Computed values

compound & space group & case & theory & remark & EA [eV] \\
\hline
monoclinic ordered Mg0.5Hg0.5O & C2/c, monoclinic & (001) slab, 5.3 Å film & DFT-LDA & - & 3.75 \\
tetragonal ordered Cd0.8Hg0.2Se & I-4m2, tetragonal & (100) slab, 8.6 Å film & HSEsol & - & 4.32 \\
Pb2CdS3 & Cmcm & (001) surface, 11.7 Å film & DFT-LDA & - & 3.83 \\
Sn2WMo2S10 & Cm & sheet, 1 layer & DFT-LDA & - & 5.58 \\
orthorhombic SnZrS3Se & Pmn2_1, orthorhombic & 2D slab, 3 layers & DFT-LDA & doubtful & 6.39 \\
rhombohedral InYSe2 & R3m, rhombohedral & (11-20) slab, 6.1 Å film & HSE06 hybrid DFT & - & 2.65 \\
PtHf2Se4Te2 & - & 2D slab & r²SCAN+D3(BJ) & doubtful & 4.65 \\
MgB2S4 & I4/m & (100) surface, 13.5 Å film & r²SCAN+D3(BJ)-ATM & - & 3.86 \\
hexagonal CdBaOPo & P6_3mc, hexagonal & (11-20) slab, 11.1 Å film & DFT (PBEsol) & - & 2.96 \\
RbTlI2 & R-3m & (10-10) surface, 8.7 Å film & HLE16 & - & 2.91 \\
tetragonal Bi2SnZn & I-42d, tetragonal & (110) slab, 4.6 Å film & HSE12s & - & 4.08 \\
rhombohedral Sr2SbBr & R-3m, rhombohedral & (11-20) slab, 4.7 Å film & HSE12 & - & 2.34 \\
ScRbS2 & - & (11-20)-oriented film, about 10 Å thick, with Na for the outermost Rb & DFT-LDA & - & 3.66 \\
hexagonal BiK3 & P6_3/mmc, hexagonal & (0001) slab, 16.3 Å film & r2SCAN meta-GGA & - & 1.85 \\
monoclinic ordered Si0.5Ge0.25Sn0.25 & P2/m, monoclinic & (100) slab, 6.7 Å film, hydrogen-capped & DFT (PBEsol) & - & 4.01 \\
monoclinic ordered YSc0.5Ga0.5N2 & C2/m, monoclinic & (010) slab, 8.1 Å film & HSE06 hybrid DFT & - & 2.05 \\